crystal & symmetry & theory & remark & energy relative to the P4/ncc structure [meV/atom] \\
\hline
WO$_3$ & P$\bar{4}$2$_1$m & DFT-PBEsol & doubtful: it includes the strain energy of another functional's geometry & -2.81 \\